Formula & Symmetry & Case & Method & Remark & Result \\
\hline
AgTlI2 & I4/mcm & - & GGA-PBEsol & doubtful & average high-frequency dielectric constant 7.250; n_avg (long-wavelength limit, mean over directions) 2.693 \\
Pb6S5Se & C2/m, monoclinic & - & MACE-MPA-0 (machine-learned potential) & - & shear modulus (VRH average) 24.13 GPa; isotropic Young's modulus in the Voigt–Reuss–Hill (VRH) scheme 62.15 GPa; Poisson's ratio from the Hill-averaged bulk and shear moduli 0.288; speed of sound (longitudinal, polycrystalline) 3.310 km/s; isotropic aggregate VS 1.807 km/s; θD from the mean sound velocity 198.2 K \\
Zn2SSe & R3m & (11-20) surface, 5.8 Å film & PBE0@PBE & - & VBM depth below vacuum 6.94 eV \\
TiSnS4 & P2/m & sheet, 1 layer & DFT-LDA & - & energy of cleavage 0.29 J m-2 \\